Simulation summary

pristine Ru(0001), reaction [C6H15O3Si]* + Ru(PhEt)(Et-chd) → [C6H15O3Si]Ru(PhEt)* + Et-chd (Ru(PhEt)(Et-chd) = (1-ethyl-1,4-cyclohexadiene)(ethylbenzene)ruthenium) at a full inhibitor layer of trimethoxy(propyl)silane (bound by Si(nPr)(OMe)3 → SiC6H15O3* + ½ H2; 1.9 per nm²), less one molecule per cell,, 1.57 nm² periodic slab, gas held at 10 Pa by transition-state theory on rev-vdW-DF2//r²SCAN+rVV10 (remark: not checked against measurements; from a constrained structure, not a true saddle; the constraint may raise the top; with estimated vibrations) -> lg(r_net / s⁻¹) per site, competing pathways excluded, T = 150 °C -31.9, lg(r_net / s⁻¹) per site, competing pathways excluded, T = 250 °C -24.0, lg(r_net / s⁻¹) per site, competing pathways excluded, T = 350 °C -20.3
amorphous Al2O3 with 7.2 OH per nm², reaction [C2H3O2]* + MoO2Cl2 → Cl* + [C2H3O2]MoO2Cl* at a full inhibitor layer of acetic acid (bound by AcOH + OH* → C2H3O2* + H2O; 5.4 per nm²), less one molecule per cell,, 1.11 nm² cell, gas at 10 Pa by transition-state theory on optB88-vdW//r²SCAN+rVV10 (remark: not checked against measurements; one patch of a glass that a learned potential made; the product can fall back, so it assumes a further step that takes 1 s; the reference layer relaxed to a lower form; the slab has a lower form; with estimated vibrations) -> lg(r_net / s⁻¹) per site, competing pathways excluded, T = 250 °C -12.3, lg(r_net / s⁻¹) per site, competing pathways excluded, T = 400 °C -12.6, lg(r_net / s⁻¹) per site, competing pathways excluded, T = 550 °C -12.9
pristine W(110), reaction Mo(CO)6 → Mo(CO)5* + CO* at a full inhibitor layer of iodoethane (bound by EtI → C2H4* + I* + ½ H2; 2.7 per nm²), 1.48 nm² periodic slab, gas held at 10 Pa by transition-state theory on r²SCAN+rVV10 (remark: not checked against measurements; from a constrained structure, not a true saddle; the inhibitors move aside, over an unknown barrier; the product can fall back, so it assumes a further step that takes 1 s; the top may be a constrained point on the way into the layer; with estimated vibrations) -> lg(r_net / s⁻¹) per site, competing pathways excluded, T = 150 °C -2.9, lg(r_net / s⁻¹) per site, competing pathways excluded, T = 250 °C -3.6, lg(r_net / s⁻¹) per site, competing pathways excluded, T = 350 °C -5.4
amorphous HfO2 surface bearing 6.7 OH groups per nm², reaction Ru(dmbd)(CO)3 → Ru(dmbd)(CO)2* + CO (Ru(dmbd)(CO)3 = tricarbonyl(2,3-dimethylbutadiene)ruthenium), 1.19 nm² periodic slab, gas held at 10 Pa by transition-state theory on r²SCAN+rVV10 (remark: this method missed its lab check on sticking probabilities; one patch of a glass that a learned potential made; other bonds change too; the saddle may be that of another motion) -> lg(r_net / s⁻¹) per site, competing pathways excluded, T = 150 °C -10.4, lg(r_net / s⁻¹) per site, competing pathways excluded, T = 250 °C -8.7, lg(r_net / s⁻¹) per site, competing pathways excluded, T = 350 °C -7.5, lg(r_net / s⁻¹) per site, competing pathways excluded, T = 450 °C -6.6
amorphous SiO2 surface bearing 4.1 OH groups per nm², reaction [C4H12NSi]* + Ru(dmbd)(CO)3 → [C4H12NSi]Ru(dmbd)(CO)2* + CO (Ru(dmbd)(CO)3 = tricarbonyl(2,3-dimethylbutadiene)ruthenium) at a full inhibitor layer of bis(dimethylamino)dimethylsilane (bound by SiMe2(NMe2)2 + H* → SiC4H12N* + C2H7N; 2.1 per nm²), less one molecule per cell,, 1.45 nm² periodic slab, gas held at 10 Pa by transition-state theory on HSE06-D3(BJ)//r²SCAN+rVV10 (remark: not checked against measurements; a higher saddle may lie on the way; an unconfirmed saddle; one patch of a glass that a learned potential made; the reference layer relaxed to a lower form; the slab has a lower form; with estimated vibrations) -> lg(r_net / s⁻¹) per site, competing pathways excluded, T = 150 °C -20.5, lg(r_net / s⁻¹) per site, competing pathways excluded, T = 250 °C -17.3, lg(r_net / s⁻¹) per site, competing pathways excluded, T = 350 °C -15.0
pristine Mo(110), reaction [C4H9S]* + Ru(EtCp)2 → EtCp* + [C4H9S]Ru(EtCp) (Ru(EtCp)2 = bis(ethylcyclopentadienyl)ruthenium) at a full inhibitor layer of butanethiol (bound by BuSH → C4H9S* + ½ H2; 5.9 per nm²), less one molecule per cell,, 1.54 nm² periodic slab, gas held at 10 Pa by transition-state theory on rev-vdW-DF2//r²SCAN+rVV10 (remark: not checked against measurements; a structure isn't fully relaxed; from a constrained structure, not a true saddle; the final products' energy is unknown; with estimated vibrations) -> lg(r_net / s⁻¹) per site, competing pathways excluded, T = 150 °C -54.3, lg(r_net / s⁻¹) per site, competing pathways excluded, T = 250 °C -44.3, lg(r_net / s⁻¹) per site, competing pathways excluded, T = 350 °C -37.4
amorphous Si3N4 with 4.3 NH2 and 4.3 NH per 100 Å² of surface, reaction Hhfac → C5HO2F6* + H* (Hhfac = hexafluoroacetylacetone (enol)), 1.16 nm² periodic slab, gas held at 10 Pa by transition-state theory on rev-vdW-DF2//r²SCAN+rVV10 (remark: this method missed its lab check on sticking probabilities; its edge-sharing tetrahedra may be unusually reactive; no saddle was found; one patch of a glass that a learned potential made; the product can fall back, so it assumes a further step that takes 1 s; the slab has a lower form) -> lg(r_net / s⁻¹) per site, competing pathways excluded, T = 150 °C 0.1, lg(r_net / s⁻¹) per site, competing pathways excluded, T = 250 °C -2.6, lg(r_net / s⁻¹) per site, competing pathways excluded, T = 350 °C -4.4, lg(r_net / s⁻¹) per site, competing pathways excluded, T = 450 °C -5.7
amorphous TiO2 with 4.1 OH per nm², reaction C5H13O2Si* + H2O → C5H14O3Si + H* at a full inhibitor layer of trimethoxy(propyl)silane (bound by Si(nPr)(OMe)3 + H* → SiC5H13O2* + CH4O; 2.0 per nm²), 1.46 nm² cell, gas at 10 Pa by transition-state theory on optB88-vdW//r²SCAN+rVV10 (remark: r2SCAN+rVV10 missed its lab check on layers' densities and losses; one patch of a glass that a learned potential made; the loss may only thin the layer; the reference surface relaxed to a lower form) -> lg(r_net / s⁻¹) per site, competing pathways excluded, T = 150 °C -9.5, lg(r_net / s⁻¹) per site, competing pathways excluded, T = 250 °C -7.2, lg(r_net / s⁻¹) per site, competing pathways excluded, T = 350 °C -6.1, lg(r_net / s⁻¹) per site, competing pathways excluded, T = 450 °C -5.3
bare Cu(111), reaction [C5H9O2]* + HfCl4 → Cl* + [C5H9O2]HfCl3* at a full inhibitor layer of pivalic acid (bound by tBuCOOH → C5H9O2* + ½ H2; 3.4 per nm²), 1.48 nm² cell, gas at 10 Pa by transition-state theory on rev-vdW-DF2//r²SCAN+rVV10 (remark: not checked against measurements; a chelated product may be lower; a product has no bond to the surface, and might desorb; from a constrained structure, not a true saddle; the product can fall back, so it assumes a further step that takes 1 s; the top may be a constrained point on the way into the layer; with estimated vibrations) -> lg(r_net / s⁻¹) per site, competing pathways excluded, T = 150 °C -6.7, lg(r_net / s⁻¹) per site, competing pathways excluded, T = 250 °C -6.5, lg(r_net / s⁻¹) per site, competing pathways excluded, T = 350 °C -7.4
Si0.5Ge0.5(100)-(2×1), with one H on each dimer atom, reaction Si-H* + Hf(NMe2)4 → Si-Hf(NMe2)3* + HNMe2 (Hf(NMe2)4 = tetrakis(dimethylamido)hafnium), 1.22 nm² cell, gas at 10 Pa by transition-state theory on HSE06-D3(BJ)//r²SCAN+rVV10 (remark: r2SCAN+rVV10 missed its lab check on sticking probabilities; a lower path may exist; one random arrangement of the alloy; with estimated vibrations) -> lg(r_net / s⁻¹) per site, competing pathways excluded, T = 150 °C 0.0, lg(r_net / s⁻¹) per site, competing pathways excluded, T = 250 °C -0.5, lg(r_net / s⁻¹) per site, competing pathways excluded, T = 350 °C -0.8, lg(r_net / s⁻¹) per site, competing pathways excluded, T = 450 °C -1.0
TiN(111) capped with a complete NH layer in place of the next N layer, reaction N-H* + SiMe3(NMe2) → N-SiMe3* + HNMe2 (SiMe3(NMe2) = (dimethylamino)trimethylsilane), 0.93 nm² periodic slab, gas held at 10 Pa by transition-state theory on r²SCAN+rVV10 (remark: this method missed its lab check on sticking probabilities) -> lg(r_net / s⁻¹) per site, competing pathways excluded, T = 150 °C -28.4, lg(r_net / s⁻¹) per site, competing pathways excluded, T = 250 °C -23.8, lg(r_net / s⁻¹) per site, competing pathways excluded, T = 350 °C -20.7, lg(r_net / s⁻¹) per site, competing pathways excluded, T = 450 °C -18.4
pristine Pt(111), reaction MoCl5 → MoCl4* + Cl* at a full inhibitor layer of (dimethylamino)trimethylsilane (bound by SiMe3(NMe2) → SiC5H14N* + ½ H2; 1.8 per nm²), 1.67 nm² periodic slab, gas held at 10 Pa by transition-state theory on r²SCAN+rVV10 (remark: not checked against measurements; an unconfirmed saddle; the inhibitors move aside, over an unknown barrier; the product can fall back, so it assumes a further step that takes 1 s; with estimated vibrations) -> lg(r_net / s⁻¹) per site, competing pathways excluded, T = 250 °C 0.3, lg(r_net / s⁻¹) per site, competing pathways excluded, T = 400 °C 0.4, lg(r_net / s⁻¹) per site, competing pathways excluded, T = 550 °C -1.1
amorphous Ta2O5 (4.7 OH per nm²) with Ru(tmm)(CO)3 chemisorbed as O-Ru(CO)3(tmm·H)* via H transfer from O-H* to the tmm ligand, reaction Ru(CO)3(tmm·H)* + H2 → Ru(CO)2(tmm·H)(H2)* + CO, 1.27 nm² periodic slab, gas held at 10 Pa by transition-state theory on r²SCAN+rVV10 (remark: not checked against measurements; a lower path may exist; one patch of a glass that a learned potential made; the slab has a lower form; with estimated vibrations) -> lg(r_net / s⁻¹) per site, competing pathways excluded, T = 150 °C -9.8, lg(r_net / s⁻¹) per site, competing pathways excluded, T = 250 °C -7.2, lg(r_net / s⁻¹) per site, competing pathways excluded, T = 350 °C -5.5, lg(r_net / s⁻¹) per site, competing pathways excluded, T = 450 °C -4.2
Cu2O(100) surface bearing 5.6 bridging OH groups per nm², representing the native oxide of copper, reaction [C5H7O2]* + Ru(EtCp)2 → EtCp* + [C5H7O2]Ru(EtCp)* (Ru(EtCp)2 = bis(ethylcyclopentadienyl)ruthenium) at a full inhibitor layer of acetylacetone (enol) (bound by Hacac + OH* → C5H7O2* + H2O; 2.8 per nm²), 1.43 nm² periodic slab, gas held at 10 Pa by transition-state theory on HSE06-D3(BJ)//r²SCAN+rVV10 (remark: not checked against measurements; from a constrained structure, not a true saddle; the constraint may raise the top; the product can fall back, so it assumes a further step that takes 1 s; with estimated vibrations) -> lg(r_net / s⁻¹) per site, competing pathways excluded, T = 150 °C -42.0, lg(r_net / s⁻¹) per site, competing pathways excluded, T = 250 °C -36.6, lg(r_net / s⁻¹) per site, competing pathways excluded, T = 350 °C -32.8
a-Si2N2O (NH2: 1.7 nm⁻², OH: 3.4 nm⁻², NH: 3.4 nm⁻²), reaction N-H* + SiH3Cl → N-SiH3* + HCl, 1.18 nm² periodic slab, gas held at 10 Pa by transition-state theory on ωB97M-V//r²SCAN+rVV10 (remark: r2SCAN+rVV10 missed its lab check on sticking probabilities; its edge-sharing tetrahedra may be unusually reactive; one patch of a glass that a learned potential made; the adsorbed by-product has given its proton to another atom; the saddle may be that of another motion; the slab has a lower form) -> lg(r_net / s⁻¹) per site, competing pathways excluded, T = 150 °C -4.1, lg(r_net / s⁻¹) per site, competing pathways excluded, T = 250 °C -3.4, lg(r_net / s⁻¹) per site, competing pathways excluded, T = 350 °C -2.9, lg(r_net / s⁻¹) per site, competing pathways excluded, T = 450 °C -2.5
monoclinic ZrO2(-111), hydroxylated (4.5 bridging OH per nm²), reaction O-[C3H9Si]* + MoCl5 → O-MoCl4* + [C3H9Si]Cl at a full inhibitor layer of (dimethylamino)trimethylsilane (bound by SiMe3(NMe2) + H* → SiC3H9* + C2H7N; 3.0 per nm²), less one molecule per cell,, 1.33 nm² periodic slab, gas held at 10 Pa by transition-state theory on optB88-vdW//r²SCAN+rVV10 (remark: not checked against measurements; an unconfirmed saddle; other bonds change too; with estimated vibrations) -> lg(r_net / s⁻¹) per site, competing pathways excluded, T = 250 °C 1.0, lg(r_net / s⁻¹) per site, competing pathways excluded, T = 400 °C 3.4, lg(r_net / s⁻¹) per site, competing pathways excluded, T = 550 °C 3.0